{"compound": "freestanding (101)-oriented tetragonal HfO₂ (P42/nmc) thin film with a thickness of 5 cation layers", "system": "indexed to lattice parameters 3.6, 3.6 and 5.2 Å, peroxo groups on both faces, from 4 added O per 45 Å² cell on each", "method": "r2SCAN+rVV10", "remark": "not checked against measurements; it may have no barrier to the lower form; only metastable", "mean Bader charge of the cations in cation layer 1, counted inward from the surface and averaged over the two faces [e]": 2.64, "mean Bader charge of the cations in cation layer 2, counted inward from the surface and averaged over the two faces [e]": 2.67, "mean Bader charge of the cations in cation layer 3, counted inward from the surface and averaged over the two faces [e]": 2.68}
{"compound": "freestanding (100)-oriented cubic fluorite CeO₂ (Fm-3m) film 6 cation layers thick", "system": "bare slab subjected to a biaxial strain of -2%", "method": "r2SCAN+rVV10", "remark": "not checked against measurements", "mean Bader charge of the cations in cation layer 1, counted inward from the surface and averaged over the two faces [e]": 2.32, "mean Bader charge of the cations in cation layer 2, counted inward from the surface and averaged over the two faces [e]": 2.38, "mean Bader charge of the cations in cation layer 3, counted inward from the surface and averaged over the two faces [e]": 2.38}